r2SCAN gives an O atom (bonded to 1 In, 1 Ga and 1 Zn; 3.72 Å from the defect) at an O vacancy holding two H (charge +2; as one H on metal and a hydroxyl; the missing O was bonded to 1 In, 1 Ga and 1 Zn; nearest metals Ga at 1.8 Å, In at 2.4 Å, Zn at 2.5 Å, Zn at 3.0 Å and Ga at 3.6 Å) in amorphous InGaZnO4 (a-InGaZnO4) (remark: not checked against measurements; a learned potential made the glass; without the cell's charged background, about 0.2 eV higher per unit of positive charge; with the core hole its sign may differ) an initial-state ΔBE(O 1s) vs. the O mean in the defect-free film of -0.43 eV and an initial-state chemical shift of the O 1s XPS binding energy from the same atom's defect-free value of 0.06 eV.